Simulation summary

Q: What does G0W0@ωB97X-D3(BJ)//ωB97X-D3(BJ) give for gaseous C5F12 (name: perfluoropentane) (remark: not checked against measurements)?
A: The binding energy of the occupied level numbered 18 from the HOMO, degenerate sets counted once is 25.1 eV, the binding energy of the occupied level numbered 19 from the HOMO, degenerate sets counted once is 26.6 eV, the binding energy of the occupied level numbered 20 from the HOMO, degenerate sets counted once is 27.4 eV, the binding energy of the occupied level numbered 21 from the HOMO, degenerate sets counted once is 39.3 eV and the binding energy of the occupied level numbered 23 from the HOMO, degenerate sets counted once is 40.9 eV.